Calculated properties

## hydroxylated (101) face of α-cristobalite (SiO₂) bearing 4.9 Q³ silanols per nm², etch step (*NH)SiF3 + HF(g) → *NH2 + SiF4(g) (HF breaking the last Si-N back bond), 1.63 nm² cell
r2SCAN+rVV10 results
remark: the reference surface relaxed to a lower form; the saddle covers only part of the step
change in zero-point energy from the adsorbed reactant to the transition state: -0.05 eV
zero-point energy correction to the TS energy with respect to the isolated reactants: 0.03 eV